Computed values

compound & space group & theory & elastic tensor component C$_{44}$ [GPa] & elastic tensor component C$_{55}$ [GPa] & elastic tensor component C$_{66}$ [GPa] & elastic tensor component C$_{15}$ [GPa] & elastic tensor component C$_{25}$ [GPa] & elastic tensor component C$_{35}$ [GPa] \\
\hline
monoclinic ordered Sr$_{1.5}$Ca$_{0.5}$N & No. 12 & r2SCAN+rVV10 & 18.3 & 27.8 & 13.3 & 0.3 & -9.8 & -16.4 \\